Fe-Cd-Al-Ga compound FeCd2Al3Ga3 [P-62m, #189] / GGA-PBEsol / magnetic moment per atom: 0.05 μB per atom
strontium copper oxide Sr2Cu2O5 [Pbam, #55], uniaxial [100] strain of +2.4%, laterally clamped / r2SCAN meta-GGA / D(E) averaged from about 0.4 eV below to about 0.4 eV above EF: 0.484 states/eV per atom / strain energy: 3.868 meV atom⁻¹ / uniaxial stress σ (positive in tension): 4.045 GPa
Co-Ag compound CoAg8 [I4/mmm, #139] / EAM (force field) / bulk elastic modulus: 112 GPa
ruthenium gallium germanide Ru3GaGe2 [P6/mmm, #191], P6/mmm chemical order, 30% hetero-pairs / r2SCAN meta-GGA (remark: doubtful: a label or description may not fit the structure that was computed) / configurational energy relative to the ordered P6/mmm structure containing 60% unlike pairs: 88.35 meV atom⁻¹
BaNbS3 [Pm-3m], +1.5% biaxial strain in the (001) plane / r2SCAN meta-GGA / ρ: 4.581 g/cm^3 / average nearest-neighbour interatomic distance: 2.647 Å / shortest S–neighbor distance in the first coordination shell: 2.414 Å / largest S–ligand distance in the first coordination shell: 2.475 Å / out-of-plane strain ε⊥ for the (001) orientation: -1.013 %
barium tin telluride BaSn2Te3 [P-3m1, #164], under uniaxial strain of +1.2% in the [0001] direction / r2SCAN meta-GGA / volume per atom: 36.4 A^3/atom
HfTiAu2Cu2In2 [I-4, #82] / GGA-PBEsol / D(E) averaged from about 0.4 eV below to about 0.4 eV above EF: 0.713 states/eV per atom
strontium manganese oxide Sr2MnO3 [C2/c, #15], -2% biaxial strain parallel to (001) / GGA-PBEsol (remark: not the ground state) / magnetic moment per atom: 0.83 μB per atom
Al2Ga2S5Se [C2, #5] / PET-OMat-S+D3(BJ) (machine-learned potential) / bulk elastic modulus: 91 GPa
Hf2MoCoIr2Si3 [Amm2, #38] / r2SCAN-L / magnetic moment per atom: 0.12 μB per atom
barium hafnium niobium oxide BaHfNb2O8 [P-3m1, #164] / HSE06 hybrid DFT / formation energy from the elements: -3.13 eV atom⁻¹
Mn-Sn compound Mn3Sn [Fm-3m, #225], under uniaxial strain of -1.5% in the [001] direction / PBEsol+SOC (remark: not the ground state) / D(E) averaged from about 0.2 eV below to about 0.2 eV above EF: 1.260 states/eV per atom / max. atomic spin moment ms: 2.544 μB / largest orbital moment magnitude on any atom: 0.017 μB [experiment: unstrained Mn3Sn (phase not stated): ordered moment 3 μB (for Mn, approximate, non-collinear 120 degree order)]
palladium silicide PdSi [Pm-3m, #221] / optB88-vdW / D(E) averaged from about 0.2 eV below to about 0.2 eV above EF: 0.404 states/eV per atom / mean carrier speed at the Fermi energy: 8.461 10⁵ m/s / energy per atom referenced to the Pnma structure: 264.7 meV atom⁻¹
NaGaTe2 [P-4m2], -1% biaxial strain in the (001) plane / HSE06 hybrid DFT / volume per atom: 33.9 A^3/atom
C10H7P3 [P-1] / DFT-LDA (remark: doubtful: it includes the strain energy of another functional's geometry) / formation energy from the elements: 0.19 eV atom⁻¹
V3Se [I-42m], +3% uniaxial strain along [001] / HSE06 hybrid DFT / volume per atom: 13.4 A^3/atom
lead chromium fluoride PbCrF6 [R-3m, #166] / mBEEF / volume per atom: 13.2 A^3/atom
lead cadmium selenide Pb4CdSe5 [I4/mmm, #139] / MACE-MPA-0 (machine-learned potential) / formation energy from the elements: -0.54 eV atom⁻¹
Sn2BiGaSe2S3 [Cm, #8] / HSE06 hybrid DFT / computed band gap: 1.00 eV
Mn-Co-Sn-Pb compound Mn4Co8SnPb3 [Pm-3m, #221], under uniaxial strain of -1.6% in the [001] direction / GGA-PBEsol / ρ: 11.16 g/cm^3 / average nearest-neighbour interatomic distance: 2.568 Å / shortest Co–neighbor distance in the first coordination shell: 2.549 Å / largest Co–ligand distance in the first coordination shell: 3.053 Å / mean transverse strain ε_trans: 0.616 %
lithium zirconium rhodium silicide LiZrRhSi [F-43m, #216] / HSE06 hybrid DFT / computed Eg (direct): 2.656 eV / hole effective mass (harmonic mean over directions): 0.842 m_e / GH: 81.97 GPa / modulus of elasticity (Hill average): 210.1 GPa / C11: 234.1 GPa / C12: 123.3 GPa
Y-Ni-Zn compound Y2NiZn3 [Pmm2, #25] / MACE-MPA-0 (machine-learned potential) / volume per atom: 19.8 A^3/atom
lead bismuth oxide PbBi2O6 [P-31m, #162] / WC / GH: 33.72 GPa / modulus of elasticity (Hill average): 88.44 GPa / C11: 170.3 GPa / C12: 94.03 GPa / C13: 51.74 GPa
Mg5NiIn [P4/mmm], -0.75% biaxial strain in the (001) plane / N12 / computed band gap: 0.00 eV